Simulation summary

| compound | case | theory | remark | Gibbs free energy of the product complex relative to the separated reactants at 25 °C [kJ/mol] |
|---|---|---|---|---|
| the aqueous cleavage of the Si-N bond of Si(NH2)3-NHSi(CH3)3 (a cluster model of SiCN) by HF with H3O⁺ | 3 further explicit waters, etchant at 1 mol/L, its parts already together, associative path | r2SCAN-D4/SMD//B3LYP-D4 | this method missed its lab check | -198.6 |
| the aqueous cleavage of the In-O bond of InF2(H2O)-OIn(OH)2(H2O) (a cluster model of In2O3) by HF2⁻ | 3 further explicit waters, etchant at 1 mol/L, a path on which the metal first binds the new group | r2SCAN-D4/SMD//B3LYP-D4 | this method missed its lab check; includes the metal's uptake of water; the metal may hold too few waters; forms with a further bridge, which can be much lower, were left out | -77.9 |
| breaking of the Ge-O bond in a cluster model of SiGe oxide, Ge(OH)3-OSiH3, on reaction with HCl in the aqueous phase | 1 M pre-complexed etchant, +3 explicit H2O, associative route | r2SCAN-D4/SMD//B3LYP-D4 | this method missed its lab check | 16.4 |
| aqueous Ga–O bond breaking by the HF2⁻ ion in a silicate of gallium modeled as the cluster [Ga(OH)3-OSi(OH)3]⁻ | 3 added explicit waters, c(etchant) = 1 mol/L, via initial addition of the new group to the metal | ωB97M-V/SMD//B3LYP-D4 | this method missed its lab check; continuum solvation is poor at so high a charge; includes the metal's uptake of water; the metal may hold too few waters; forms with a further bridge, which can be much lower, were left out | 6.1 |
| the aqueous cleavage of the In-O bond of [In(OH)3-OSi(OH)3]⁻ (a cluster model of a silicate of In) by HF | 3 further explicit waters, etchant at 1 mol/L, a path on which the metal first binds the new group | LC-ωPBE-D3(BJ)/SMD//B3LYP-D4 | this method missed its lab check; includes the metal's uptake of water; the metal may hold too few waters; forms with a further bridge, which can be much lower, were left out | -12.6 |
| Si–O bond cleavage in Si(OSiH3)2(OH)-OSiH3 (a cluster model of SiO2) by H2F3⁻ in aqueous solution | explicit solvation by 3 further H2O, 1 mol dm⁻³ etchant, by an associative mechanism | r2SCAN-D4/SMD//B3LYP-D4 | this method missed its lab check | 12.7 |
| the aqueous cleavage of the Si-Si bond of Si(SiH3)(NH2)(OH)-SiH3 (a cluster model of silicon with nitrogen) by OH⁻ | 3 further explicit waters, etchant at 1 mol/L, associative path | PBE0-D3(BJ)/SMD//B3LYP-D4 | this method missed its lab check | -92.1 |